DFT results

Q: What does LDA give for SnZrS₂Se₂ [P3m1]?
A: The volume per atom is 23.2 Å³/atom.

Task: estimate the PBE result for Ga₃ScO₆ [Cm] (remark: doubtful: it includes the strain energy of another functional's geometry).
Answer: formation enthalpy -2.16 eV/atom

Q: What does r²SCAN give for C15 LaPt₂ [Fd3̄m]?
A: The formation enthalpy is -1.17 eV/atom.

Task: estimate the PBE result for TiSiC₂ [Cm] (biaxially strained by -2.4% in the (001) plane).
Answer: lattice constant a 35.98 Å, lattice parameter b 3.132 Å, c 5.714 Å, density 3.614 g/cm3, average nearest-neighbor distance ⟨dNN⟩ 1.912 Å and shortest center-to-vertex distance in the C coordination polyhedron 1.839 Å

Task: estimate the LDA result for ordered WS₀.₅Se₁.₅ [P3m1] (+1.5% equibiaxial strain in (0001), other strain components zero).
Answer: strain-induced change in total energy 7.168 meV atom⁻¹ and half-trace of the in-plane stress tensor (compression negative) 3.925 GPa

Q: What does LDA give for PdCo₂Fe [P4mm]?
A: The density of states within about 0.2 eV of the Fermi energy is 0.903 states/eV per atom, the mean magnitude of the group velocity on the Fermi surface is 3.248 10⁵ m/s, the spin polarization near EF is -60.38 % and the highest spin moment of any atom is 2.693 μ_B.

Q: What does PBE give for RuTi [Pm3̄m] (in the unit cell of TiCo) (remark: without LO-TO splitting)?
A: The maximum zone-center phonon frequency (no LO-TO splitting) is 272 cm^-1.

Task: estimate the r²SCAN result for IrRu₆ [P3̄m1] (biaxially strained by -0.8% in the (101̄0) plane).
Answer: c 29.80 Å, density 14.02 g/cm3, average nearest-neighbor distance ⟨dNN⟩ 2.627 Å, shortest center-to-vertex distance in the Ru coordination polyhedron 2.597 Å, first-shell Ru bond distance (max.) 2.717 Å and strain along the (101̄0) plane normal 0.559 %

Task: estimate the SevenNet-0 (machine-learned potential) result for In2GaSb3 [Cc].
Answer: θD from the mean sound velocity 159.9 K

Task: estimate the PBE result for AlCo [Pm-3m] (on the lattice of HfCo) (remark: doubtful).
Answer: density of states within about 0.2 eV of the Fermi energy 0.826 states/eV per atom and spin polarization near EF 17.55 %

Task: estimate the PBE result for ZrNi4Zn [F-43m].
Answer: density of states within about 0.2 eV of the Fermi energy 0.615 states/eV per atom

Task: estimate the HSE06 result for GaScYN₃ [P3m1] (biaxially strained by -2% in the (0001) plane).
Answer: calculated lowest direct bandgap 2.836 eV

Q: What does PET-OMat-S (machine-learned potential) give for Ni₂PtFe [Pmma]?
A: The polycrystalline shear modulus in the Voigt-Reuss-Hill approximation is 92.75 GPa, the polycrystalline Young's modulus (Hill) is 236.1 GPa, the polycrystalline Poisson's ratio ν (Hill average) is 0.273, the isotropic aggregate VP is 4.910 km/s, the S-wave velocity of the polycrystalline material is 2.745 km/s and the θD from the mean sound velocity is 392.8 K.

Task: estimate the PW91 result for RuCoRh [P3m1].
Answer: total density of states (TDOS) at EF 1.291 states/eV per atom, mean magnitude of the group velocity on the Fermi surface 3.905 10⁵ m/s, spin polarization near EF -14.19 % and highest spin moment of any atom 1.298 μ_B

Task: estimate the PBEsol result for Ni₂MnSi [P4/mmm].
Answer: volume per atom 11.3 Å³/atom

Q: What does PBEsol give for NbTiGe₂ [Cmmm] (+2.4% [010]/[001] shear strain)?
A: The density of states within about 0.2 eV of the Fermi energy is 0.536 states/eV per atom, the strain-induced change in total energy is 0.948 meV atom⁻¹ and the τ_shear is 0.823 GPa.

Task: estimate the PET-MAD-S 1.6 (machine-learned potential) result for Sn7Si [P3m1].
Answer: formation enthalpy 0.08 eV/atom

Q: What does PET-OMat-S (machine-learned potential) give for Nb₃Zr [Cmmm] (biaxially strained by +2.4% in the (001) plane)?
A: The strain-induced change in total energy is 8.719 meV atom⁻¹ and the half-trace of the in-plane stress tensor (compression negative) is 3.080 GPa.

Q: What does LAK give for AlGa₅N₆ [Cm]?
A: The electron effective mass m* is 0.22 m0.

Q: What does rigid-ion Morse (force field) give for SnAl₂BaO₆ [Imm2] (remark: without LO-TO splitting)?
A: The maximum zone-center phonon frequency (no LO-TO splitting) is 853 cm^-1.

Q: What does LDA give for AlP [P63/mmc]?
A: The lowest optical-branch frequency at the BZ center (negative for an imaginary mode) is -134.2 cm^-1.

Q: What does LDA+U give for ordered SrZr₀.₅Ti₀.₅O₃ [Amm2] (at p = 6 GPa) (remark: doubtful)?
A: The electron effective mass m* is 1.74 m0.

Task: estimate the rSCAN result for TiW₂ [I4/mmm].
Answer: density of states within about 0.2 eV of the Fermi energy 0.913 states/eV per atom and mean magnitude of the group velocity on the Fermi surface 4.371 10⁵ m/s

Q: What does r²SCAN give for SnZrPb₂O₆ [P4/mmm] (at p = 16 GPa)?
A: The electron effective mass m* is 0.28 m0.